We ran PET-OMATPES, in a cluster expansion on structures that the potential relaxed and DFT didn't on Fe₆Ga₂Al (No. 12) (pair: Fe Ga) and found that its E_ord (MLIP-CE) is 82 meV atom⁻¹. When Y2CS (P63/mmc) is calculated with the study of doping limits (r2SCAN, against HSE06's band edges), the p-type doping limit above the VBM is 0.56 eV and the upper limit of the Fermi level under n-type doping, measured down from the CBM is -1.08 eV.